First-principles data

r²SCAN gives lithium at an interstitial site paired with a carbon-for-silicon substitution in α-quartz SiO$_{2}$ (P3$_{2}$21, trigonal) (charge +1, C2 symmetry, atom: the defect's C, with 4 O as neighbours) an Einstein frequency along the stiffest axis (all other atoms fixed) of 1004 cm^-1, a ν̃_E (intermediate-stiffness axis, all other atoms fixed) of 932 cm^-1 and a single-atom vibrational frequency in the softest direction with all other atoms frozen of 878 cm^-1.
r²SCAN predicts that In on Hf's site next to interstitial H in monoclinic HfO2 (P21/c) (charge 0, C1 symmetry, atom: the defect's H, with 1 O and 1 Hf as neighbours) has an Einstein frequency along the stiffest axis (all other atoms fixed) of 3472 cm^-1, a ν̃_E (intermediate-stiffness axis, all other atoms fixed) of 908 cm^-1 and a single-atom vibrational frequency in the softest direction with all other atoms frozen of 735 cm^-1.
r²SCAN predicts that oxygen at an interstitial site paired with hydrogen at an interstitial site in 4H-SiC (4H polytype, charge +1, Cs symmetry, atom: the defect's O, with 1 C and 2 Si as neighbours) has an Einstein frequency along the stiffest axis (all other atoms fixed) of 880 cm^-1, a ν̃_E (intermediate-stiffness axis, all other atoms fixed) of 675 cm^-1 and a single-atom vibrational frequency in the softest direction with all other atoms frozen of 315 cm^-1.
HSE06 at r2SCAN's lattice gives interstitial silicon paired with tin on a lattice site in c-Si (charge +2, C2v symmetry, atom: the defect's Si, with 9 Si and 1 Sn as neighbours) an Einstein frequency along the stiffest axis (all other atoms fixed, 64-site supercell, single k-point) of 252 cm^-1.
r²SCAN gives hydrogen at an interstitial site paired with a phosphorus-for-silicon substitution in β-Si$_{3}$N$_{4}$ (P6$_{3}$/m, hexagonal) (charge 0, Cs symmetry, atom: the defect's H, with 1 N as neighbours) an Einstein frequency along the stiffest axis (all other atoms fixed) of 3533 cm^-1, a ν̃_E (intermediate-stiffness axis, all other atoms fixed) of 1026 cm^-1 and a single-atom vibrational frequency in the softest direction with all other atoms frozen of 367 cm^-1.
HSE06 at r2SCAN's lattice predicts that C on N's site next to C on N's site in Si2N2O (Cmc21) (charge 0, C1 symmetry, atom: one of the defect's two C, with 3 Si as neighbours) has an Einstein frequency along the stiffest axis (all other atoms fixed) of 922 cm^-1.
r²SCAN predicts that an aluminum vacancy defect paired with a carbon-for-aluminum substitution in α-Al$_{2}$O$_{3}$ (charge -3, C3 symmetry, atom: the defect's C, with 3 O as neighbours) has an Einstein frequency along the stiffest axis (all other atoms fixed) of 990 cm^-1, a ν̃_E (intermediate-stiffness axis, all other atoms fixed) of 988 cm^-1 and a single-atom vibrational frequency in the softest direction with all other atoms frozen of 662 cm^-1.
r²SCAN predicts that hydrogen at an interstitial site paired with a silicon-for-hafnium substitution in ordered Hf$_{0.5}$Zr$_{0.5}$O$_{2}$ (Pc, monoclinic) (polar orthorhombic phase, Hf and Zr in alternate (001) planes, charge +1, C1 symmetry, atom: the defect's H, with 1 O and 1 Zr as neighbours) (remark: the structure may be metastable in r2SCAN) has an Einstein frequency along the stiffest axis (all other atoms fixed) of 3418 cm^-1, a ν̃_E (intermediate-stiffness axis, all other atoms fixed) of 1139 cm^-1 and a single-atom vibrational frequency in the softest direction with all other atoms frozen of 550 cm^-1.
r²SCAN gives Be on Al's site next to C on N's site in wurtzite AlN (P63mc) (charge 0, C3v symmetry, atom: the defect's Be, with 3 N as neighbours) an Einstein frequency along the stiffest axis (all other atoms fixed) of 634 cm^-1, a ν̃_E (intermediate-stiffness axis, all other atoms fixed) of 632 cm^-1 and a single-atom vibrational frequency in the softest direction with all other atoms frozen of 487 cm^-1.